Computed values

crystal & space group & theory & E$_{form}$ [eV atom⁻¹] \\
\hline
MnCuP & No. 166 & DFT (r2SCAN) & -0.36 \\